Simulation summary

* 16H polytype of cadmium iodide (space group P6₃mc), nanosheet, thickness of 3 layers: HSE12s valence band maximum below the vacuum level 7.1 eV
* LaCuS₂ (space group P3m1), (112̄0) face, 8.1 Å thick layer: r2SCAN+rVV10 valence band maximum below the vacuum level 4.1 eV
* PbSnSSe (space group P21/m), (010) surface, 4.2 Å film: HSE12s valence band maximum below the vacuum level 5.2 eV
* MgCd2SSe2 (space group Immm), (100) surface, 7.8 Å film: HSEsol valence band maximum below the vacuum level 5.8 eV
* sodium gallate (NaGaO₂) (space group Pna2₁), (010) face, 10.8 Å thick layer: DFT-PBEsol valence band maximum below the vacuum level 5.8 eV
* Ba2GeO2S2 (space group P21/m), (010) surface, 6.1 Å film: r2SCAN+D3(BJ) valence band maximum below the vacuum level 5.6 eV
* KBaSb (space group F-43m), (110) surface, 17.3 Å film: DFT (LDA) valence band maximum below the vacuum level 3.3 eV
* Pb₂SnS₂Te (space group P3̄m1), (101̄0) face, 11.1 Å thick layer: SCAN+rVV10 (remark: doubtful: the cell's symmetry or starting geometry may have kept it from a lower structure) valence band maximum below the vacuum level 5.0 eV
* Na₂SrO₂ (space group P3̄m1), (112̄0) face, 7.5 Å thick layer: r2SCAN+D3(BJ)-ATM valence band maximum below the vacuum level 3.7 eV
* hexagonal LaH₃O₃ (space group P6₃/m), (0001) face, 7.6 Å thick layer: DFT (r2SCAN) valence band maximum below the vacuum level 5.8 eV
* TlHF2, (100) film, about 9 Å thick (on the ordered crystal's own axes), with Cl for the outermost F: sX-LDA valence band maximum below the vacuum level 7.9 eV
* BaCa2Br6 (space group P-31m), (11-20) surface, 3.7 Å film: DFT (r2SCAN) valence band maximum below the vacuum level 7.0 eV
* Ga₃Al₂N₂P₃ (space group I4̄m2), (100) face, 5.4 Å thick layer: DFT-PBEsol valence band maximum below the vacuum level 4.9 eV
* Al3PAs2 (space group I-4m2), (100) surface, 4.0 Å film: DFT-PBEsol valence band maximum below the vacuum level 5.7 eV
* Zr2TiS6 (space group C2/m), sheet, 2 layers: r2SCAN-L valence band maximum below the vacuum level 6.4 eV
* KHfO3 (space group C2/c), (001) surface, 8.3 Å film: DFT-PBEsol valence band maximum below the vacuum level 5.3 eV
* YScN2 (space group R-3m), (10-10) surface, 3.8 Å film: hybrid DFT (HSE06) valence band maximum below the vacuum level 3.9 eV
* CsTl₂NbTe₄ (space group I4̄2m), (001) face, 13.5 Å thick layer: hybrid DFT (HSE06) valence band maximum below the vacuum level 5.8 eV
* BeZnS₂, (010)-oriented slab, thickness ≈ 12 Å, indexed as {10-10} in the underlying hexagonal cell, Se substituted for the outermost S: WC valence band maximum below the vacuum level 5.6 eV
* InSbTe₂ (space group R3m), (112̄0) face, 6.4 Å thick layer: DFT (r2SCAN) valence band maximum below the vacuum level 4.6 eV
* Ga₂Al₃N₅ (space group C2/m), (001) face, 9.2 Å thick layer: hybrid DFT (HSE06) valence band maximum below the vacuum level 5.5 eV
* Cd₂Zn₃S₅ (space group C2), (100) face, 13.2 Å thick layer: hybrid DFT (HSE06) valence band maximum below the vacuum level 6.3 eV
* bismuth telluride (Bi₂Te₃), nanosheet: DFT (r2SCAN) valence band maximum below the vacuum level 5.5 eV
* Sr2CoOsO6 (space group I4/m), (100) surface, 5.5 Å film: DFT (r2SCAN) valence band maximum below the vacuum level 4.0 eV
* CaRu₂O₆ (space group P3̄1m), (112̄0) face, 5.2 Å thick layer: r2SCAN+D3(BJ) valence band maximum below the vacuum level 4.8 eV
* Cs3Au2Br (space group P4/mmm), (101) surface, 8.0 Å film: WC valence band maximum below the vacuum level 3.1 eV
* In₂AlBSb₄ (space group Cm), (010) face, 10.7 Å thick layer: BEEF-vdW valence band maximum below the vacuum level 4.8 eV
* SnGeBi₄Te₈ (space group Cm), nanosheet, 1-layer: r2SCAN+D3(BJ) (remark: doubtful) valence band maximum below the vacuum level 5.3 eV
* Ca₂SnSe₄ (space group Pbam), (010) face, 5.8 Å thick layer: hybrid DFT (HSE06) valence band maximum below the vacuum level 5.7 eV
* palladium selenite (PdSeO₃), neutral palladium-site vacancy in a sheet, supercell size: 40 atoms: hybrid DFT (HSE06) valence band maximum below the vacuum level 6.5 eV
* AsP₃ (space group Pm), nanosheet, thickness of 3 layers: HSE12 (remark: doubtful) valence band maximum below the vacuum level 5.5 eV
* K₂CdSnS₄ (space group I4̄2m), (001) face, 6.7 Å thick layer: TASK valence band maximum below the vacuum level 6.4 eV